Calculations on VNi2Pd [P4/mmm, tetragonal] with r2SCAN+rVV10 yield a total magnetic moment per atom of 0.3 Bohr magnetons per atom.
Calculations on LaCoNiP2 [I-4m2, tetragonal] ((001) plane strained biaxially by +1%) with GGA-PBEsol yield a total magnetic moment per atom of 0.2 Bohr magnetons per atom.
Calculations on Mo4Se3 [R-3m] (on the lattice of Bi4Se3) with EV93 yield a total magnetic moment per atom of 0.9 Bohr magnetons per atom.
With DFT-LDA, we obtain for WRe2S5Te [P3m1, trigonal] (remark: doubtful) a total magnetic moment per atom of 0.0 Bohr magnetons per atom.
Calculations on MnInGaTe4 [I-4, tetragonal] (in the unit cell of MgInGaTe4) with HSE yield a total magnetic moment per atom of 0.7 Bohr magnetons per atom.
Calculations on TaVIr2O8 [Immm, orthorhombic] (+1% (001) biaxial strain, out-of-plane dimension fixed) with HISS yield a total magnetic moment per atom of 0.0 Bohr magnetons per atom.
Calculations on Y3Fe2Zn [P4/mmm] with GGA-PBEsol (remark: doubtful: it relaxed to a cell whose proportions differ from the given one's by over 8%) yield a total magnetic moment per atom of 0.4 Bohr magnetons per atom.
With r²SCAN, we obtain for Ag2CoSnS4 [I-42m, tetragonal] a total magnetic moment per atom of 0.0 Bohr magnetons per atom.
Calculations on ZrNb2ReS8 [P3m1, trigonal] (+1.6% (0001) biaxial strain, out-of-plane dimension fixed) with HISS yield a total magnetic moment per atom of 0.2 Bohr magnetons per atom.
With r²SCAN, we obtain for D019 WCo3 [P63/mmc] (-3% biaxial strain in the (0001) plane, other dimensions held) a total magnetic moment per atom of 0.4 Bohr magnetons per atom.
Calculations on InGeCrF6 [P3] with rVV10 yield a total magnetic moment per atom of 0.3 Bohr magnetons per atom.
Calculations on Ba3CaFe2O9 [P-3m1, trigonal] with r²SCAN (remark: not the ground state) yield a total magnetic moment per atom of 0.4 Bohr magnetons per atom.